Simulation summary

Q: What does r2SCAN give for the 12 O atoms (those within 4 Å of the defect) at an O vacancy holding one H (charge +1; as H on metal; the missing O was bonded to 1 In, 1 Ga and 2 Zn; nearest metals Ga at 1.9 Å, In at 2.2 Å, Zn at 2.3 Å, Zn at 2.5 Å and Zn at 3.6 Å) in amorphous InGaZnO4 (cooled at 270 K/ps) (remark: not checked against measurements; a learned potential made the glass; includes a lasting rearrangement of the glass; without the cell's charged background, about 0.2 eV higher per unit of positive charge)?
A: The average initial-state O 1s core-level binding energy shift relative to the same atoms in the defect-free structure is 0.05 eV.